## spinel CoGa2O4, temperature: 300, mass of: Ga, mass: 52.0
Boltzmann equation in r2SCAN+U, with Ga's mass set to 52 results
remark: without scattering by spins
lattice thermal conductivity along b at 300 K by the Boltzmann equation in r2SCAN+U, with one element's mass changed: 24.74 W/(m K)
lattice thermal conductivity along c at 300 K by the Boltzmann equation in r2SCAN+U, with one element's mass changed: 24.74 W/(m K)

## CrO6SbTi [P4_2nm], temperature: 300, mass of: Sb, mass: 50.0
Boltzmann equation in r2SCAN+U, with Sb's mass set to 50 results
remark: without scattering by spins
lattice thermal conductivity along b at 300 K by the Boltzmann equation in r2SCAN+U, with one element's mass changed: 23.73 W/(m K)
lattice thermal conductivity along c at 300 K by the Boltzmann equation in r2SCAN+U, with one element's mass changed: 30.47 W/(m K)

## GaNiO8W2 [Pc], temperature: 300, mass of: W, mass: 96.0
Boltzmann equation in r2SCAN+U, with W's mass set to 96 results
remark: without scattering by spins
lattice thermal conductivity along b at 300 K by the Boltzmann equation in r2SCAN+U, with one element's mass changed: 5.61 W/(m K)
lattice thermal conductivity along c at 300 K by the Boltzmann equation in r2SCAN+U, with one element's mass changed: 6.26 W/(m K)

## O7Ti2V2 [P-1], temperature: 300, mass of: V, mass: 99.4
Boltzmann equation in r2SCAN+U, with V's mass set to 99.4 results
remark: without scattering by spins
lattice thermal conductivity along b at 300 K by the Boltzmann equation in r2SCAN+U, with one element's mass changed: 9.99 W/(m K)
lattice thermal conductivity along c at 300 K by the Boltzmann equation in r2SCAN+U, with one element's mass changed: 9.32 W/(m K)